plutonium trifluoride (P6₃/mmc) by r²SCAN -> magnetization M 1.25 Bohr magnetons per atom
TiMo3SSe7 (Pm) by rev-vdW-DF2 -> formation enthalpy -0.78 eV/atom
AlBiS (Cmc2₁) by GGA-PBEsol -> density of states within about 0.2 eV of the Fermi energy 0.139 states/eV per atom
CdS (P63mc), started as P63mc by DFT-LDA -> total energy with respect to the P3m1 structure 0.06 meV atom⁻¹
CsScS2 (P63/mmc), on the lattice of CsTmS2 by HSE -> theoretical Eg (direct) 3.471 eV
HfPt₂S₂Se₄ (P-3m1) by HSE06+D3(BJ) -> theoretical band gap Eg 0.49 eV
Sn₅C₄O (R-3m) by MACE-MPA-0 (machine-learned potential) -> cell volume per atom 13.9 Å³ per atom
KOsOBr4 (C2/m), -1.6% uniaxial strain along [001] by MS-PBEl -> density of states within about 0.2 eV of the Fermi energy 0.939 states/eV per atom
KMnBr₆ (R-3), cell parameters taken from KReBr₆ by GGA-PBEsol -> density of states within about 0.2 eV of the Fermi energy 0.928 states/eV per atom, spin polarisation near the Fermi level -4.98 %, largest on-site spin moment 2.907 μB
Sr₂ZrPbO₆ (Pmna) by GGA-PBEsol (remark: doubtful) -> hole eff. mass (directional harmonic avg.) 0.803 mₑ
Pt₆FeCo₅ (Immm) by TASK -> magnetization M 1.39 Bohr magnetons per atom
hexagonal SrNiO3 (P63/mmc), -3% uniaxial strain along [1-100] by r2SCAN+rVV10 -> cell volume per atom 11.5 Å³ per atom
HfVSe₃Te (Pm), NSP calculation by MVS -> density of states within about 0.4 eV of the Fermi energy 0.702 states/eV per atom
ZrSn₂PtSe₈ (P2/m), pressurized to 3 GPa by LAK -> theoretical band gap Eg 0.52 eV
Y₆Rh₂Al₅GaGe₄ (Amm2) by SevenNet-l3i5 (machine-learned potential) (remark: without LO-TO splitting) -> highest phonon wavenumber at q = 0 (without LO–TO splitting) 338 cm-1
NiAs-type BaO (P63/mmc), -3% biaxial strain in the (10-10) plane, other dimensions held by HSE (remark: doubtful) -> CBM effective mass 0.53 mₑ; vs experiment: unstrained BaO (phase not stated): electron mass = 0.59 m_e (600 K, Hall mobility)